compound, symmetry, system, method, theoretical band gap E_g [eV]
Hf2WIrO8, Cmm2, "(100) surface, 10.2 Å film", r²SCAN-L, 0.0